Simulation summary

According to PBEsol+DMFT, the (10-10) surface of PtNi3 (R-3m) (4.5 Å film) has a largest long-lived d-shell local moment in the paramagnetic state of 0.823 μB, a largest unscreened (instantaneous) d-shell local moment of 1.060 μB and a mass enhancement m*/m of 3.657.